DFT results

PBE gives LuNi (P6<sub>3</sub>/mmc, No. 194) a density of 9.81 g/cm³, an energy above competing phases of 96 meV/atom, a cohesive energy of 4.86 eV/atom and a states at Fermi level of 0.43 per eV per atom. r2SCAN+U gives NaCr<sub>3</sub>O<sub>8</sub> (C2/m, No. 12) a density of 3.24 g/cm³ and an energy above competing phases of -24 meV/atom. r2SCAN gives CoMnO<sub>3</sub>(OH) (Pm, No. 6) a density of 5.40 g/cm³, an energy above competing phases of 31 meV/atom and a cohesive energy of 4.63 eV/atom. r2SCAN gives FeNiAl<sub>2</sub>Si (P3m1, No. 156) a density of 4.99 g/cm³, an energy above competing phases of 86 meV/atom, a cohesive energy of 4.61 eV/atom and a states at Fermi level of 0.29 per eV per atom. r2SCAN+U gives Mn(AsF<sub>6</sub>)<sub>2</sub> (R-3, No. 148) a density of 3.65 g/cm³. r2SCAN gives Ni<sub>7</sub>Zn (Fm-3m, No. 225) a density of 9.20 g/cm³, an energy above competing phases of 12 meV/atom, a cohesive energy of 4.31 eV/atom and a states at Fermi level of 0.97 per eV per atom. r2SCAN predicts that Tl<sub>4</sub>HgTe<sub>3</sub> (I4/mcm, No. 140) has a density of 9.21 g/cm³, an energy above competing phases of 45 meV/atom, a cohesive energy of 2.22 eV/atom and a states at Fermi level of 0.265 per eV per atom. r2SCAN predicts that LuTi<sub>3</sub> (P6<sub>3</sub>/mmc, No. 194) has a density of 6.68 g/cm³, an energy above competing phases of 127 meV/atom, a cohesive energy of 4.47 eV/atom and a states at Fermi level of 0.98 per eV per atom. r2SCAN predicts that LaBe<sub>2</sub>H<sub>7</sub> (P1, No. 1) has a density of 2.99 g/cm³, an energy above competing phases of 13 meV/atom and a cohesive energy of 3.11 eV/atom. r2SCAN+rVV10 predicts that CsSnI<sub>3</sub> (Cmcm, No. 63) (no spin) has a density of 4.81 g/cm³ and a cohesive energy of 2.78 eV/atom. r2SCAN gives CuCd2ScTe4 (R3m) a density of 5.76 g/cm³, an energy above competing phases of 62 meV/atom and a cohesive energy of 3.08 eV/atom. r2SCAN gives Be<sub>6</sub>Nb<sub>2</sub>VN<sub>9</sub> (P1, No. 1) a density of 4.10 g/cm³ and a cohesive energy of 5.72 eV/atom. r2SCAN+U predicts that Ni<sub>9</sub>O<sub>10</sub> (P-1, No. 2) has a density of 6.39 g/cm³. PBE gives Na<sub>3</sub>BS<sub>3</sub> (P-1, No. 2) a density of 1.97 g/cm³, an energy above competing phases of 6 meV/atom and a cohesive energy of 3.62 eV/atom. r2SCAN gives ErAs (Fm-3m) a density of 8.49 g/cm³, an energy above competing phases of -475 meV/atom and a states at Fermi level of 0.08 per eV per atom. r2SCAN predicts that BaIrIn2 (Cmcm) (no spin) has a density of 8.81 g/cm³, a cohesive energy of 3.99 eV/atom and a states at Fermi level of 0.48 per eV per atom.